We ran PBEsol on monoclinic TaYBa$_2$O$_6$ (C2/m, no. 12) (remark: without LO-TO splitting) and found that its highest phonon wavenumber at q = 0 (without LO–TO splitting) is 802 cm-1.

When trigonal Hg$_3$SSe$_2$ (P3m1, no. 156) is calculated with r²SCAN, the lowest zone-center optical phonon frequency (negative if imaginary) is 15.59 cm-1.

When Y2RhSi2 (P4/mbm) is calculated with PET-OMAD-S (machine-learned potential) (remark: doubtful: the cell is unstable against strain in DFT), the single-crystal elastic constant C11 is 53.86 GPa, the single-crystal elastic constant C12 is 206.6 GPa, the single-crystal elastic constant C13 is 73.34 GPa, the single-crystal elastic constant C33 is 187.0 GPa and the single-crystal elastic constant C44 is 82.94 GPa.

We ran PBEsol on rhombohedral Cu$_2$Mo (R-3m, no. 166) and found that its bulk modulus is 191 GPa.

When tetragonal Mo$_5$Ta$_2$ (I4/mmm, no. 139) is calculated with HSE06, the formation energy per atom is -0.1 eV per atom.

When monoclinic Sn$_3$SSe$_2$ (C2/c, no. 15) (on the lattice of Pb3SSe2) is calculated with BEEF-vdW (remark: doubtful: so small a gap may close between the k-points), the calculated band gap E$_g$ is 0.0 eV.

When monoclinic SnZnAsSb (Cc, no. 9) is calculated with r²SCAN, the lowest zone-center optical phonon frequency (negative if imaginary) is 56.14 cm-1.

We ran LAK on orthorhombic PbMgSe$_2$ (Pmn2$_1$, no. 31) (remark: doubtful: it includes the strain energy of another functional's geometry) and found that its formation energy per atom is -0.9 eV per atom.

We ran PET-OMat-S (machine-learned potential) on hexagonal AgYAs (P-6m2, no. 187) and found that its formation energy per atom is -0.7 eV per atom.

We ran PBEsol on triclinic Bi$_2$Te$_3$S (P1, no. 1) (remark: doubtful: the cell and its end members may not have kept one structure) and found that its alloy formation enthalpy from the P-1 parent compounds BiS$_2$ and BiTe$_2$ is 20.34 meV atom⁻¹.

We ran PBEsol on Al3P2As (Imm2) and found that its a-axis length is 3.918 Å, its b-axis length is 11.74 Å, its unit cell dimension c is 5.533 Å, its density is 2.842 g/cm3 and its mean NN distance is 2.380 Å.

We ran r²SCAN on monoclinic AsB$_3$O$_6$ (C2, no. 5) (remark: without LO-TO splitting) and found that its highest phonon wavenumber at q = 0 (without LO–TO splitting) is 1472 cm-1.

When rhombohedral Al$_4$GaP$_4$Sb (R3m, no. 160) is calculated with PET-OMat-S (machine-learned potential), the single-crystal elastic constant C44 is 37.02 GPa, the isotropic Poisson ratio (VRH) is 0.261, the Vickers hardness (empirical model) is 6.047 GPa, the speed of sound (longitudinal, polycrystalline) is 6.293 km/s, the transverse wave speed c$_T$ in a polycrystalline solid is 3.578 km/s and the Θ$_D$ (elastic) is 419.6 K.

We ran PBEsol+D3(BJ) on tetragonal Bi$_2$GeS (I-42d, no. 122) (on the lattice of Tl2GeS) and found that its average DOS within approximately ±0.2 eV of the Fermi level is 0.518 states/eV per atom.

When tetragonal Mg$_2$GeSn (I4/mmm, no. 139) is calculated with PET-MAD-S 1.6 (machine-learned potential), the formation energy per atom is -0.1 eV per atom.

We ran r²SCAN on tetragonal AlGa$_6$LaN$_8$ (P-42m, no. 111) and found that its mean atomic volume is 12 Å3/atom.